r²SCAN run on cubic perovskite BaO3Pa finished: Ba-site V_zz = 0.00 ×10²¹ V/m², Pa-site V_zz = 0.00 ×10²¹ V/m², O-site V_zz = -3.60 ×10²¹ V/m², quadrupole asymmetry parameter for oxygen = 0.00, O quadrupolar coupling constant C_Q (absolute value) = 2.23 MHz, O NQR frequency ν_NQR (highest line) = 0.669 MHz
r²SCAN run on CuSnTi (I4/mmm, tetragonal) finished: Ti-site V_zz = -0.10 ×10²¹ V/m², quadrupole asymmetry parameter for titanium = 0.00, Ti quadrupolar coupling constant C_Q (absolute value) = 0.612 MHz, Ti NQR frequency ν_NQR (highest line) = 0.131 MHz, Cu-site V_zz = 1.86 ×10²¹ V/m², quadrupole asymmetry parameter for copper = 0.32
r²SCAN run on Ca2Ga2Zn15 (R-3m, rhombohedral) finished: Ca-site V_zz = 0.27 ×10²¹ V/m², quadrupole asymmetry parameter for calcium = 0.00, Ca quadrupolar coupling constant C_Q (absolute value) = 0.264 MHz, Ca NQR frequency ν_NQR (highest line) = 0.057 MHz, Ga-site V_zz = -6.49 ×10²¹ V/m², quadrupole asymmetry parameter for gallium = 0.00
r²SCAN run on Al3Cu2Hf3Ni (P-62m, hexagonal) finished: Hf-site V_zz = -18.2 ×10²¹ V/m², quadrupole asymmetry parameter for hafnium = 0.46, Hf quadrupolar coupling constant C_Q (absolute value) = 1482 MHz, Hf NQR frequency ν_NQR (highest line) = 311 MHz, Ni-site V_zz = -3.36 ×10²¹ V/m², quadrupole asymmetry parameter for nickel = 0.00
r²SCAN run on AgCoGaLa2 (P21/m, monoclinic) finished: Co-site V_zz = 3.30 ×10²¹ V/m², quadrupole asymmetry parameter for cobalt = 0.18, Co quadrupolar coupling constant C_Q (absolute value) = 33.6 MHz, Co NQR frequency ν_NQR (highest line) = 7.17 MHz, Ag-site V_zz = 9.02 ×10²¹ V/m², quadrupole asymmetry parameter for silver = 0.14
r²SCAN run on InMg3Sc (R3m, rhombohedral) finished: Sc-site V_zz = -1.12 ×10²¹ V/m², quadrupole asymmetry parameter for scandium = 0.00, Sc quadrupolar coupling constant C_Q (absolute value) = 5.96 MHz, Sc NQR frequency ν_NQR (highest line) = 1.28 MHz, In-site V_zz = 10.0 ×10²¹ V/m², quadrupole asymmetry parameter for indium = 0.01
r²SCAN run on TbCo3Ga2 (P6/mmm) finished: Ga-site V_zz = -9.76 ×10²¹ V/m², quadrupole asymmetry parameter for gallium = 0.81, Ga quadrupolar coupling constant C_Q (absolute value) = 40.4 MHz, Ga NQR frequency ν_NQR (highest line) = 22.3 MHz
r²SCAN run on AgCrS2 (R-3m) finished: Ag-site V_zz = -21.1 ×10²¹ V/m², quadrupole asymmetry parameter for silver = 0.00, Cr-site V_zz = 1.26 ×10²¹ V/m², quadrupole asymmetry parameter for chromium = 0.00, Cr quadrupolar coupling constant C_Q (absolute value) = 4.57 MHz, Cr NQR frequency ν_NQR (highest line) = 2.29 MHz